Simulation summary

## RbSrCl₃ (#148)
DFT-HSE06 results
ΔE_f: -2.41 eV per atom

## Pb₄SnSTe₄ (#139)
rSCAN results
remark: doubtful: it includes the strain energy of another functional's geometry
ΔE_f: -0.43 eV per atom

## BaMg2GaO4F (I4/mcm)
DFT-PBEsol results
ΔE_f: -2.56 eV per atom

## La₃RhSe₂ (#139)
DFT-HSE06 results
ΔE_f: -1.73 eV per atom

## Sr₂CdSeO₆ (#225)
DFT-HSE06 results
ΔE_f: -1.76 eV per atom

## ZnSnSe (#156)
r²SCAN+SOC results
ΔE_f: -0.18 eV per atom

## AgAuCu2In8 (I4/mmm)
AM05 results
remark: doubtful: it includes the strain energy of another functional's geometry
ΔE_f: -0.02 eV per atom

## Li₃MoO₃H₃ (#146)
DFT-HSE06 results
ΔE_f: -1.23 eV per atom